1. monoclinic Cd4SnSiO8 (No. 10): MACE-MPA-0 (machine-learned potential) formation enthalpy -1.6 eV per atom
2. orthorhombic In2Ga2P3As (No. 25): SCAN (remark: doubtful: it includes the strain energy of another functional's geometry) formation enthalpy -0.4 eV per atom